Calculated properties

Task: estimate the binary-encounter-Bethe (BEB) theory on Hartree-Fock orbitals with an ωB97M-V threshold result for gaseous Pt(CO)3(PH3) (name: tricarbonyl(phosphine)platinum) (remark: not checked against measurements; Hartree-Fock's electronic state may differ from DFT's).
Answer: σ_ion (total, electron impact, 10 eV) 0.331 Å², σ_ion (total, electron impact, 12 eV) 1.10 Å², σ_ion (total, electron impact, 15 eV) 2.41 Å², σ_ion (total, electron impact, 20 eV) 5.41 Å², σ_ion (total, electron impact, 30 eV) 11.0 Å² and σ_ion (total, electron impact, 50 eV) 15.9 Å²